Simulation summary

PBEsol predicts that Cs5Sr2Bi3 in I4/mmm, #139 has an elastic stiffness constant C44 of 7.11 GPa, a ν (Hill average) of 0.256, a longitudinal wave speed cL in a polycrystal of 2.201 km s⁻¹, a transverse acoustic velocity vT in polycrystalline form of 1.261 km s⁻¹ and an elastic Debye temperature θD of 112.4 K.

PBEsol predicts that GeO2 in C2221 (+2% biaxial strain in the (001) plane, other dimensions held) has a calculated lowest direct bandgap of 3.393 eV. Experiment gives unstrained GeO2 (rutile, P42/mnm) an optical gap of 5.35 eV (direct-allowed transition).

PBE predicts that Zr2TiN3 in P2/m, #10 has an a of 5.512 Å, a lattice parameter b of 3.179 Å, a lattice constant c of 7.793 Å, a theoretical density of 6.623 g/cm^3, a mean nearest-neighbour distance of 2.211 Å and a β angle of the conventional unit cell of 90.07 °.

PBE gives Cd2GaNbO6 in P4/mmm, #123 a formation energy of -1.6 eV per atom.